Q: What does DFT (LDA) give for PdAgAu₂ (space group P-6m2, hexagonal) (on the lattice of Au2AgIn)?
A: The electronic DOS in a window of about ±0.2 eV centered on the Fermi energy is 0.428 states/eV per atom and the mean magnitude of the group velocity on the Fermi surface is 7.508 10⁵ m/s.

Task: estimate the DFT-PBEsol result for PtCo₂IrSi₄ (space group Pm, monoclinic).
Answer: electronic DOS in a window of about ±0.2 eV centered on the Fermi energy 0.287 states/eV per atom

Task: estimate the WC result for MgY2Ge2 (space group P4/mbm).
Answer: electronic DOS in a window of about ±0.2 eV centered on the Fermi energy 0.289 states/eV per atom

Q: What does DFT-PBE give for SnPbMo₆ (space group Pm-3, cubic)?
A: The electronic DOS in a window of about ±0.2 eV centered on the Fermi energy is 0.620 states/eV per atom.

Task: estimate the DFT (LDA) result for SnPtAlLi (space group F-43m, cubic) (on the lattice of LiMgPtSn).
Answer: electronic DOS in a window of about ±0.2 eV centered on the Fermi energy 0.249 states/eV per atom, mean magnitude of the group velocity on the Fermi surface 7.102 10⁵ m/s, isotropic shear modulus μ (Hill approximation) 17.38 GPa, polycrystalline Young's modulus (Hill) 49.24 GPa, elastic constant C11 112.4 GPa and elastic constant C12 92.02 GPa

Task: estimate the DFT-PBEsol result for ZrBa₂Te₄ (space group I4/mmm, tetragonal) (-2.4% biaxial strain in the (001) plane) (remark: doubtful).
Answer: electronic DOS in a window of about ±0.2 eV centered on the Fermi energy 0.081 states/eV per atom

Task: estimate the PW91 result for NbZrF₆ (space group Fm-3m, cubic) (-3% biaxial strain in the (001) plane).
Answer: electronic DOS in a window of about ±0.2 eV centered on the Fermi energy 0.896 states/eV per atom

Q: What does DFT-PBE give for L12 Pt₃Ni (remark: not the ground state)?
A: The electronic DOS in a window of about ±0.2 eV centered on the Fermi energy is 1.651 states/eV per atom, the mean magnitude of the group velocity on the Fermi surface is 2.860 10⁵ m/s, the spin polarisation near the Fermi level is -44.31 % and the largest on-site spin moment is 0.767 μB.

Q: What does DFT-PBEsol give for Nb₂CN (space group R-3m, rhombohedral) (+0.8% uniaxial strain along [0001])?
A: The electronic DOS in a window of about ±0.2 eV centered on the Fermi energy is 0.317 states/eV per atom, the mean magnitude of the group velocity on the Fermi surface is 7.188 10⁵ m/s, the E(ε) − E(0) is 0.877 meV/atom and the axial stress under uniaxial loading (tensile positive) is 3.193 GPa.

Task: estimate the DFT-PBE result for C15 Pt₂La.
Answer: electronic DOS in a window of about ±0.2 eV centered on the Fermi energy 0.405 states/eV per atom, isotropic shear modulus μ (Hill approximation) 67.20 GPa, polycrystalline Young's modulus (Hill) 175.9 GPa, elastic constant C11 221.2 GPa, elastic constant C12 119.8 GPa and elastic constant C44 81.19 GPa

Q: What does DFT-r2SCAN give for NiIr₂ (space group P-3m1, trigonal) (on the lattice of Co2Ni)?
A: The electronic DOS in a window of about ±0.2 eV centered on the Fermi energy is 0.900 states/eV per atom and the mean magnitude of the group velocity on the Fermi surface is 5.376 10⁵ m/s.

Q: What does DFT-PBE give for CaPb2PSb (space group P3m1) (on the lattice of CaCd2PSb)?
A: The electronic DOS in a window of about ±0.2 eV centered on the Fermi energy is 0.353 states/eV per atom.

Task: estimate the DFT-PBE result for VTiTa₂C₄ (space group Pmmm, orthorhombic).
Answer: electronic DOS in a window of about ±0.2 eV centered on the Fermi energy 0.376 states/eV per atom

Q: What does rev-vdW-DF2 give for SnReS2Se2 (space group P3m1) (+1.5% biaxial strain in the (0001) plane, other dimensions held)?
A: The electronic DOS in a window of about ±0.2 eV centered on the Fermi energy is 0.471 states/eV per atom, the E(ε) − E(0) is 5.329 meV/atom and the mean biaxial stress (tension positive) is 2.700 GPa.

Task: estimate the GFN1-xTB (tight binding) result for AlB3As4 (space group Imm2) (at 2 GPa) (remark: doubtful: it relaxed to a cell whose proportions differ from the given one's by over 8%).
Answer: electronic DOS in a window of about ±0.2 eV centered on the Fermi energy 0.282 states/eV per atom

Q: What does DFT-PBE give for Ni₄Pt (space group R-3m, rhombohedral) (-2% biaxial strain in the (0001) plane)?
A: The electronic DOS in a window of about ±0.2 eV centered on the Fermi energy is 1.635 states/eV per atom, the spin polarisation near the Fermi level is -77.63 %, the largest on-site spin moment is 0.709 μB and the mean biaxial stress (tension positive) is -9.304 GPa.